Simulation summary

With r2SCAN, we obtain for orthorhombic Ga₃AuTi₂ in No. 44 a Ga 4p electron count per atom (filled states) of 2.5 and a band center ε_4p − E_F of occupied Ga states of -4.07 eV.